overall deposition reaction W(CH₃)₆(g) + 3/4 (CH₃)₃CNH₂(g) → W(s) + 3 CH₃CH₂CH₃(g) + 3/4 NH₃(g) / ωB97M(2) with measured sublimation enthalpies (remark: the same calculation in ωB97M-V missed its lab check) / reaction enthalpy ΔH at T = 298 K -5.16 eV
reaction 1/3 [CuCl]3(g) + 1/4 (CH3)2NNH2(g) → Cu(s) + 1/4 CH2NH(g) + 1/4 HCN(g) + HCl(g) / ωB97M(2) with measured sublimation enthalpies (remark: the same calculation in ωB97M-V missed its lab check) / reaction enthalpy ΔH at T = 298 K 0.50 eV
the reaction Ti(C6H6)2(g) + 1/2 Si2H6(g) → TiSi(s) + 2 C6H6(g) + 3/2 H2(g) / ωB97M(2) with measured sublimation enthalpies and rev-vdW-DF2's formation energy of the solid (remark: the same calculation in ωB97M-V missed its lab check) / reaction enthalpy ΔH at T = 298 K -1.86 eV
reaction Ru(hfac)2(CO)2(g) + 6 HCOOH(g) → Ru(s) + 18 CO(g) + H2(g) + 12 HF(g), hfac: hexafluoroacetylacetonate / ωB97M-V with measured sublimation enthalpies (remark: this method missed its lab check) / reaction enthalpy ΔH at T = 298 K 6.79 eV
reaction Co(iPr-amd)2(g) → Co(s) + 2 CH3CN(g) + 5 C2H4(g) + 2 HCN(g) + 3 H2(g), iPr-amd: N,N'-diisopropylacetamidinate / ωB97M-V with measured sublimation enthalpies (remark: this method missed its lab check) / reaction enthalpy ΔH at T = 298 K 8.67 eV
reaction MoF5(g) + 17/4 SiH4(g) → MoSi2(s) + 1/4 SiF4(g) + 2 SiF2(g) + 17/2 H2(g) / ωB97M(2) with measured sublimation enthalpies and rev-vdW-DF2's formation energy of the solid (remark: the same calculation in ωB97M-V missed its lab check) / reaction enthalpy ΔH at T = 298 K -5.77 eV